Calculated properties

Calculations on an adlayer of CH on Si-terminated IrSi(011) (axes b < a < c) (cell cross-section 1.57 nm^2) with rev-vdW-DF2 (remark: not checked against measurements; the surface itself rearranges; lies above a mixture of thinner and denser layers in rev-vdW-DF2) yield an adlayer formation energy per adsorbate at 2.5/nm², with gaseous CH4 and H2 as reference states of 1.74 eV and an adlayer formation energy per adsorbate at 5.1/nm², with gaseous CH4 and H2 as reference states of 1.74 eV.

Calculations on the fifth transition state in the aqueous cleavage of the Si-N bond of Si(NH2)2F-NHSiH3 (a cluster model of silicon nitride) by H2SO4 (3 further explicit waters, etchant at 1 mol/L, its parts already together, associative path; at this point: H transfer) with B3LYP-D4/C-PCM yield a length of the Si–N bond to the leaving group of 1.770 Å and an absolute value of the imaginary frequency of 408 cm⁻¹.

With scalar-relativistic PBE0, we obtain for an isolated neutral Ge–Tc atom pair (lowest-energy spin-unrestricted solution found) (remark: unlike r2SCAN's) a net unpaired electron count at an internuclear distance of 1.5 Å of 3.

With HSE06, we obtain for V_O with 2 added F near the a-Al2O3/a-InGaZn4O7 interface (within non-crystalline InGaZn4O7, 2.2 Å from interface no. 1) (remark: one site in one model; shallow levels aren't counted) a stable charge state across the a-InGaZn4O7 band gap of 0.00 e.

Calculations on gaseous GeCl with PBE0-D3(BJ) yield a Ge-Cl bond distance, center to ligand of 2.172 Å, a q_IAO of the central Ge of 0.29 e and a Q_Bader of the central Ge of 0.58 e.

Calculations on the reaction Hf(NEtMe)4 → HfC12H32N4(H)* (in which the surface's O-H bond parts, with what it took from the surface in brackets; Hf(NEtMe)4 = tetrakis(ethylmethylamido)hafnium) at a full inhibitor layer of aniline (bound by aniline + OH* → C6H6N* + H2O; 4.2 per nm²) on amorphous HfO2 with 6.7 OH per nm² (1.19 nm² cell) with ωB97M-V//r²SCAN+rVV10 (remark: not checked against measurements; a surface atom is drawn up, over an unknown barrier; an unconfirmed saddle; crowded by its periodic images; one patch of a glass that a learned potential made) yield an ETS − EIS, with the adsorbed state as initial state (IS) of 2.18 eV.

Calculations on Hf2CuSi4 in Cmcm (r2SCAN structure, axes c < a < b) with r²SCAN yield an a-axis ρ₀λ figure of merit in the constant-mean-free-path approximation of 16.2 ×10⁻¹⁶ Ω m², a resistivity–mean free path product for transport along b, constant-λ approximation of 51.5 ×10⁻¹⁶ Ω m², a resistivity–mean free path product for transport along c, constant-λ approximation of 20.2 ×10⁻¹⁶ Ω m² and a ρ×λ figure of merit (constant mean free path, from the isotropic average of the conductivity tensor) of 22.9 ×10⁻¹⁶ Ω m².

With transition-state theory on optB88-vdW//r²SCAN+rVV10, we obtain for the reaction MoOCl4 → MoOCl3* + Cl* at a full inhibitor layer of ethanol (bound by EtOH → C2H5O* + ½ H2; 6.7 per nm²) on clean (100)-oriented TiN surface (at a gas pressure of 10 Pa, in a 1.78 nm² simulation cell) (remark: not checked against measurements; each molecule is taken to wait as the bound ion; the adsorbed precursor is ionized, so this holds only at about one per cell; with estimated vibrations) an Arrhenius activation energy of the surface reaction starting from the adsorbed state at 400 °C of 0.85 eV, a common logarithm of the forward reaction rate coefficient (per second, from the adsorbed state) at 400 °C of 4.5 and a log10 of the forward turnover frequency in s⁻¹ at 400 °C, neglecting the reverse reaction of 3.4.